First-principles data

At the rev-vdW-DF2//r²SCAN+rVV10 level, the reaction NH3(g) + CH3* → NH2* + CH4(g) (exchange with a surface group; the molecule's H atom bonds to the surface group's C atom, and the rest of the molecule stays on the surface) at a surface Ga atom on In₀.₂₅Ga₀.₇₅N (101̄0) surface, otherwise clean (a neighbouring N bears H, 1.39 nm² cell) (remark: not checked against measurements; a higher saddle may lie on the way; one random arrangement of the alloy; the barrier may be largely the molecule's release from another site; the saddle covers only a later part of the step) shows an activation barrier (from the adsorbed state) of 1.49 eV and a transition-state energy (relative to the separated reactants) of 0.06 eV. At the r²SCAN+rVV10 level, the reaction Si-Si + CH3OH → Si-OCH3 + H-Si of one molecule with one Si-Si bond in hydrogenated amorphous silicon, with 10% H (modelled as H12Si108) (at one 2.43 Å bond picked for a low product, with the attacked Si bonded to 4 Si, and the leaving Si to 4 Si at angles of 62°, 91° and 119° to the bond) (remark: barely checked against measurements; a learned potential made the glass; other bonds change too; probably about 0.2 eV too low, to judge by coupled cluster on molecules; next to no barrier is left with zero-point energy; a higher saddle may lie on the way) shows an activation barrier (from the molecule's lowest state beside the bond) of 0.09 eV. According to r²SCAN+rVV10, the reaction Zn-O-H* + SiH(NMe2)3 → Zn-O-SiH(NMe2)2* + HNMe2 (next cycle's ligand exchange; following O-H* + ZnMe2 → O-ZnMe* + CH4 and then O-ZnMe* + H2O → O-Zn(OH)* + CH4; the grafted Zn is bonded to one O and one OH of the surface) on α-cristobalite SiO₂(101) surface with 4.9 single silanol groups/nm² (1.63 nm² cell) (remark: this method missed its lab check on barriers; a higher saddle may lie on the way; other bonds change too; the barrier may be largely the molecule's release from another site; the reference surface relaxed to a lower form) has an activation barrier (from the adsorbed state) of 0.40 eV and an overall barrier (largest rise from any state to a later one, desorption included) of 0.40 eV. At the RPBE//r²SCAN+rVV10 level, the reaction SiCl4(g) → SiCl3* + Cl* (dissociative adsorption) at the two atoms of one dimer (bare Si and bare Si) on otherwise H-covered cubic SiC(001)-2×1 (3C polytype) (1.52 nm² cell) (remark: r2SCAN+rVV10 missed its lab check on barriers) shows an activation barrier (from the adsorbed state) of 0.34 eV, a transition-state energy (relative to the separated reactants) of 0.69 eV, a reverse barrier of 2.16 eV and an overall barrier (largest rise from any state to a later one) of 0.69 eV. At the RPBE//r²SCAN+rVV10 level, the etch step (*NH)2(*O)Si(OH) + HF(g) + H2O(g) → (*NH)2SiF(OH) + *OH + H2O(g) (HF breaking the Si-O back bond, with H2O as the proton's relay) on a-Si₂N₂O with coverages of 1.7 nm⁻² for NH₂, 3.4 nm⁻² for OH and 3.4 nm⁻² for NH (at the Si that starts bonded to O at 1.62, O at 1.66, N at 1.70 and N at 1.73 Å, whose 1.66 Å bond breaks, 1.18 nm² cell) (remark: r2SCAN+rVV10 missed its lab check on barriers; a lower path may exist; its edge-sharing tetrahedra may be unusually reactive; one patch of a glass that a learned potential made; one site of one small amorphous model; the surface is metastable, as it has a lower form) shows an activation barrier (from the adsorbed state) of 2.85 eV, a transition-state energy (relative to the separated reactants) of 2.04 eV and a reverse barrier (from the adsorbed products) of 2.68 eV. At the HSE06-D3(BJ)//r²SCAN+rVV10 with a CCSD(T) cluster correction level, the etch step (*N)2(*NH)Si(CF3) + HF(g) → (*N)2(*NH)SiF + CHF3(g) (HF replacing CF3) on β-phase Si₃N₄ (0001) surface functionalized with NH₂ at 6.0 groups/nm² and NH at 6.0 groups/nm² (1.50 nm² cell) (remark: r2SCAN+rVV10 missed its lab check on barriers; a higher saddle may lie on the way; a lower path may exist) shows an activation barrier (from the adsorbed state) of 2.92 eV, a transition-state energy (relative to the separated reactants) of 2.42 eV and a reverse barrier (from the adsorbed products) of 4.56 eV. At the r²SCAN+rVV10 level, the reaction GeH3C4H9(g) → GeH2C4H9* + H* (dissociative adsorption) at neighbouring atoms of two dimers in one row (bare Ge and bare Ge) on clean (001) surface of germanium with 2×1 periodicity (2.56 nm² cell) (remark: this method missed its lab check on barriers; a state with two lone dangling bonds may have a lower, spin-polarized form) shows an activation barrier (from the adsorbed state) of 0.57 eV, a transition-state energy (relative to the separated reactants) of -0.14 eV, a reverse barrier of 1.62 eV and an overall barrier (largest rise from any state to a later one) of 0.57 eV. According to r²SCAN+rVV10, the etch step CH2F2(g) → CH2 (on 2 O) + 2 F (each on 1 Ti), with the surface's Ti-O and Ti-O parted (CH2F2 breaking its C-F bond) on clean anatase TiO₂(001) (1.28 nm² cell) (remark: not checked against measurements; the surface is metastable, as it has a lower form) has an activation barrier (from the adsorbed state) of 0.70 eV, a transition-state energy (relative to the separated reactants) of -0.02 eV, a reverse barrier of 4.42 eV and an overall barrier (largest rise from any state to a later one) of 0.70 eV. According to rev-vdW-DF2 on r²SCAN+rVV10 geometries, the reaction Se-Se + HF → Se-F + H-Se of one molecule with one Se-Se bond in a-As₂Se₃ (at the bond with the lowest transition state found) (remark: barely checked against measurements; a learned potential made the glass; probably about 0.2 eV too low, to judge by coupled cluster on molecules; the attacked bond doesn't fully break; a higher saddle may lie on the way) has an activation barrier (from the molecule's lowest state beside the bond) of 1.64 eV. At the ωB97M-V//r²SCAN+rVV10 level, the etch step *TiF3 + HF(g) → *TiF3-F + H (on 1 O), where F is shared with Ti, Sr and Sr (HF splitting its H-F bond; once the site has reacted with 3 HF) on bare (001) face of tetragonal-phase SrTiO₃, terminated by a TiO₂ plane (1.21 nm² cell) (remark: not checked against measurements) shows an activation barrier (from an intermediate) of 0.52 eV and a transition-state energy (relative to the separated reactants) of -0.45 eV. According to r²SCAN+rVV10, the reaction Al-O + H2 → Al-H + H-O of one molecule with one Al-O bond in a-LaAlO₃ (at one 1.76 Å bond picked for a low transition state, with the attacked Al bonded to 4 O, and the leaving O to 1 Al and 3 La at angles of 84°, 123° and 131° to the bond) (remark: barely checked against measurements; a learned potential made the glass; other bonds change too; probably about 0.2 eV too low, to judge by coupled cluster on molecules; the search is unsure in glasses with a metal; includes the molecule's move from another atom, where it may react more easily; the attacked bond doesn't fully break; a higher saddle may lie on the way) has an activation barrier (from the molecule's lowest state beside the bond) of 0.85 eV. At the HSE06-D3(BJ)//r²SCAN+rVV10 level, the reaction AsH3(g) → AsH2* + H* (dissociative adsorption; AsH2 goes to the In atom and H to the P atom) at two bonded surface atoms (bare In and bare P) on clean InP(111)A-2×2 (1.80 nm² cell) (remark: r2SCAN+rVV10 missed its lab check on barriers) shows an activation barrier (from the adsorbed state) of 0.88 eV, a transition-state energy (relative to the separated reactants) of 0.38 eV and a reverse barrier of 1.38 eV. At the rev-vdW-DF2//r²SCAN+rVV10 level, the reaction N-H* + SiH(NMe2)3 → N-SiH(NMe2)2* + HNMe2 (first ligand exchange) on TiN(111) capped by a complete NH layer occupying the next N layer's sites (0.93 nm² cell) (remark: r2SCAN+rVV10 missed its lab check on barriers) shows an activation barrier (from the adsorbed state) of 1.74 eV, a transition-state energy (relative to the separated reactants) of 1.14 eV, a reverse barrier (from the adsorbed products) of 1.99 eV and an overall barrier (largest rise from any state to a later one, desorption included) of 1.74 eV. According to r²SCAN+rVV10, the etch step (*Si)(*SiH)2SiBr + HBr(g) → (*SiH)2SiBr2 + *SiH (HBr breaking the Si-Si back bond) on Si(110) surface with each topmost Si atom bonded to one H atom (1.25 nm² cell) (remark: this method missed its lab check on barriers) has an activation barrier (from the adsorbed state) of 2.32 eV, a transition-state energy (relative to the separated reactants) of 2.12 eV and a reverse barrier of 2.55 eV. At the RPBE//r²SCAN+rVV10 level, the ligand transfer F* + HBr → Br* + HF, which hands Br to a top Al atom (originally bonded to 5 F) on fivefold-coordinated site on the α-AlF₃ (011̄2) surface (1.92 nm² cell) (remark: r2SCAN+rVV10 missed its lab check on barriers; no saddle was found; the ligand ends on another atom) shows an activation barrier (from the adsorbed state) of 0.74 eV. At the PBE0-D3(BJ) on r²SCAN+rVV10 geometries level, the reaction Mg-O + NH3 → Mg-NH2 + H-O of one molecule with one Mg-O bond in a-CaMgSi₂O₆ (at one 1.96 Å bond picked as typical, with the attacked Mg bonded to 4 O, and the leaving O to 1 Si, 1 Mg and 1 Ca at angles of 104° and 127° to the bond) (remark: barely checked against measurements; a learned potential made the glass; other bonds change too; probably about 0.2 eV too low, to judge by coupled cluster on molecules; the search is unsure in glasses with a metal; includes the molecule's move from another atom, where it may react more easily; the attacked bond doesn't fully break) shows an activation barrier (from the molecule's lowest state beside the bond) of 1.71 eV. At the RPBE//r²SCAN+rVV10 level, the etch step *SnF2 + HCl(g) → *SnF2-Cl + H (on 1 O) (HCl splitting its H-Cl bond) on fluorinated rutile SnO₂(110) (4.7 nm⁻² terminal F, 4.7 nm⁻² bridging F) (at a site with one Sn that starts bonded to O at 2.02, O at 2.02, O at 2.03, O at 2.03, F at 2.08 and F at 2.08 Å, 1.29 nm² cell) (remark: not checked against measurements; may be too low, as electrons may enter the slab's coarsely sampled conduction band; sensitive to the slab's thickness) shows an activation barrier (from the adsorbed state) of 1.76 eV and an overall barrier (largest rise from any state to a later one) of 1.82 eV. According to r²SCAN+rVV10, the etch step CH2F2(g) → CH2 (on 1 N) + 2 F (each on 1 Al), with the surface's Al-N formed, and Al-N parted (CH2F2 breaking its C-F bond) on bare AlN(10-10) (0.93 nm² cell) (remark: not checked against measurements; crowded by its periodic images) has an activation barrier (from the adsorbed state) of 0.91 eV, a transition-state energy (relative to the separated reactants) of -0.10 eV and a reverse barrier of 5.60 eV. At the r²SCAN+rVV10 level, the etch step CH2F2(g) → CH2F (on 1 Ni and 1 O) + F (on 1 Ni) (CH2F2 breaking its C-F bond) on clean NiO(100) (1.38 nm² cell) (remark: not checked against measurements; a lower path may exist; no Hubbard U) shows an activation barrier (from the adsorbed state) of 2.21 eV, a transition-state energy (relative to the separated reactants) of 1.71 eV, a reverse barrier of 2.10 eV and an overall barrier (largest rise from any state to a later one) of 2.21 eV. At the RPBE//r²SCAN+rVV10 level, the reaction NH3(g) + C2H5* → NH2* + C2H6(g) (exchange with a surface group; the molecule's H atom bonds to the surface group's C atom, and the rest of the molecule stays on the surface) at a surface In atom on InN (101̄0) surface, otherwise clean (a neighbouring N bears H, 1.61 nm² cell) (remark: not checked against measurements; the barrier may be largely the molecule's release from another site) shows an activation barrier (from the adsorbed state) of 1.49 eV, a transition-state energy (relative to the separated reactants) of 0.59 eV and a reverse barrier (from the adsorbed products) of 0.54 eV. At the rev-vdW-DF2//r²SCAN+rVV10 level, the ligand transfer F* + TiCl4 → Cl* + TiFCl3, which hands Cl to the added Zr atom (originally bonded to 6 F; already with 1 Cl in place of as many F) on β-ZrF4(100) with one added ZrF4 unit (1.54 nm² cell) (remark: r2SCAN+rVV10 missed its lab check on barriers; a higher saddle may lie on the way; a lower path may exist; the saddle may be that of another motion) shows an activation barrier (from the start of the path) of 0.18 eV, a transition-state energy (relative to the separated reactants) of -0.48 eV, a reverse barrier (from the adsorbed products) of 0.12 eV and an overall barrier (largest rise from any state to a later one, desorption included) of 0.76 eV. At the r²SCAN+rVV10 level, the reaction SiH4 → SiH3* + H* (dissociative adsorption) on bare α-Al2O3(0001) (1.37 nm² cell) (remark: this method missed its lab check on barriers; other bonds change too) shows an activation barrier (from the adsorbed state) of 0.29 eV, a transition-state energy (relative to the separated reactants) of -0.26 eV and a reverse barrier of 1.87 eV. According to HSE06-D3(BJ)//r²SCAN+rVV10, the etch step (*Si)SiF3 + *Ge-F → *Si-*Ge + SiF4(g), where the two that stay were already bonded before the step (SiF4 leaving, with a neighbour's F; once the site has reacted with 2 F2) on Si₀.₅Ge₀.₅(100)(2×1) with two F per dimer (one on each atom) (at the Si that starts bonded to F at 1.56, F at 1.58, F at 1.60 and Si at 2.33 Å, whose 2.33 Å bond breaks, 1.22 nm² cell) (remark: r2SCAN+rVV10 missed its lab check on barriers; one random arrangement of the alloy) has an activation barrier of 1.00 eV. At the ωB97M-V//r²SCAN+rVV10 level, the ligand transfer F* + Al(C2H5)3 → C2H5* + AlF(C2H5)2, which hands C2H5 to a top Hf atom (originally bonded to 6 F) on amorphous HfF₄ (1.39 nm² cell) (remark: r2SCAN+rVV10 missed its lab check on barriers; a higher saddle may lie on the way; a lower path may exist; one site of one small amorphous model) shows an activation barrier (from the adsorbed state) of 0.33 eV, a transition-state energy (relative to the separated reactants) of -1.12 eV and a reverse barrier (from the adsorbed products) of 0.73 eV.